With HISS, we obtain for near-interface V_O in a SiO2/Si3N4 stack (at a depth of 0.4 Å in amorphous Si3N4 from interface 2, 2-fold coordinated by Si) (remark: one site in one model; a metastable level in HSE06; the same calculation in HSE06 missed its lab check) a transition level above valence band of amorphous Si3N4 (+2/+1) of 1.63 eV.